DFT results

Q: What does r²SCAN give for O-deficient site (V_O) with added F close to the a-HfO2/a-In2O3 interface (5.4 Å into the a-HfO2 from interface 1) (remark: one site in one model; a nearby site is lower; a lower state of another sort isn't counted; a lower structure may be missing; not checked against measurements)?
A: The binding energy (positive if bound) relative to interstitial F 5.1 Å into the amorphous HfO2, Fermi level at the VBM of amorphous In2O3 is 2.84 eV, the Eb (positive if bound) vs. interstitial F 5.1 Å into amorphous HfO2, EF at mid-gap of amorphous In2O3 is 2.84 eV and the E_bind (> 0 if bound) relative to interstitial F 5.1 Å into amorphous HfO2, EF at CBM (a-In2O3) is 2.84 eV.